Q: What does r2SCAN+rVV10 give for Lu-substituted wurtzite AlN (16.7% cation-site substitution) ((0001) film, 0% biaxial strain, one Al$_{40}$Lu$_8$N$_{48}$ SQS) (remark: this method missed its lab check)?
A: The optical dielectric constant normal to the c-axis is 4.63 and the extraordinary component of the high-frequency dielectric tensor, E ∥ c is 4.81.